Calculated properties

r2SCAN+rVV10//rev-vdW-DF2 gives the elementary step Rh(CH₃)F₅* + * → RhF₅* + CH₃* on Rh(111) (remark: the same calculation in rev-vdW-DF2 missed its lab check; the energy of spin polarization is rev-vdW-DF2's; may be too high, as its change with spin is borrowed; a much lower path may exist; the slab's lower magnetic state isn't used) an activation energy from the adsorbed reactant of 1.16 eV.

r2SCAN with half a core hole gives an O atom (neighbours In at 2.06 Å (which has 5 O), In at 2.15 Å (6 O), In at 2.17 Å (5 O)) in In₂O₃ in the amorphous phase (defect-free, quenched sample 4, 1 eV broadening, energy scale calibrated to ZnO's measured peak) (remark: not checked against measurements; a learned potential made the glass) a cross section at the 1st of 3 maxima in the O K-edge NEXAFS spectrum of 0.80 Mb, a σ_peak (O K-edge, 2nd of 3 peaks) of 0.91 Mb and an O K-edge XANES peak cross-section (peak 3 of 3) of 0.57 Mb.